We ran scattering in proportion to the density of states in r²SCAN with spin-orbit coupling on CdGa6GeAs8 (space group F-43m, cubic) (temperature: 300) and found that its undoped Seebeck coefficient at 300 K (scattering rate proportional to the DOS) is -96 μV K⁻¹.